Calculated properties

Within r²SCAN, a neutral Hf vacancy (next to 6 Hf, 4 Ir and 4 Zn) in Hf4IrZn3 [Pmmm] (32-atom cell, from the pure elements) is found to have a ΔEf of 1.51 eV.